DFT results

Ir2Pd (I4/mmm), +1.6% biaxial strain in the (001) plane, other dimensions held by SCAN -> average DOS within approximately ±0.2 eV of the Fermi level 1.111 states/eV per atom, Fermi-surface average of vF 4.335 10⁵ m/s, E(ε) − E(0) 15.12 meV atom⁻¹, average in-plane normal stress (+ tensile, − compressive) 10.31 GPa